Formula; System; Functional; Remark; Core-level W 4f7/2 binding energy (from the Fermi level, calibrated to one measured line) [eV]; Core-level W 4f7/2 binding-energy shift (relative to the substrate's own line) [eV]
W(110), with half a layer of O in threefold hollows (2×1); "surface W atom (bonded to O and 10 W, and to Cl and Mo of the adsorbate; 1.0 Å below the adsorbate-free surface's top heavy atom) beside reacted MoO2Cl2 (split into ClMoO2 (on W) and Cl (on W)), coverage 0.88 per nm²"; PBEsol ΔSCF on r2SCAN+rVV10 geometries; "its lab check passed, but had no case like this; other products may be lower"; 31.61; 0.22